Simulation summary

At the DFT-r2SCAN level, cubic ruthenium monosilicide [Pm-3m, #221] ([110] tensile deformation with full transverse and shear relaxation) (remark: past the first instability in r2SCAN) shows a separation of the ruthenium–silicon neighbours most extended by the load at 7.5% applied tensile strain of 2.646 angstrom, a separation of the ruthenium–silicon neighbours most extended by the load at 10% applied tensile strain of 2.689 angstrom, a separation of the ruthenium–silicon neighbours most extended by the load at 12.5% applied tensile strain of 2.732 angstrom, a separation of the ruthenium–silicon neighbours most extended by the load at 15% applied tensile strain of 2.775 angstrom, a separation of the ruthenium–silicon neighbours most extended by the load at 17.5% applied tensile strain of 2.818 angstrom and a separation of the ruthenium–silicon neighbours most extended by the load at 20% applied tensile strain of 2.862 angstrom.